Computed values

Crystal & Symmetry & Method & Result \\
\hline
NiO$_{8}$S$_{2}$Sr & R$\bar{3}$ & r²SCAN+U & magnetic ordering (Curie) temperature 0.48 K; mean-field ordering temperature 0.99 K; Weiss temperature θ$_{W}$ 0.99 K; width of the magnon spectrum 0.39 meV \\
Br$_{6}$KMnNa$_{2}$ & P1 & r²SCAN+U+rVV10 & magnetic ordering (Curie) temperature 7.4 K; mean-field ordering temperature 11 K; Weiss temperature θ$_{W}$ 11 K; width of the magnon spectrum 2.4 meV; spin-wave exchange stiffness D 9.1 meV Å²; exchange stiffness 0.05 pJ/m \\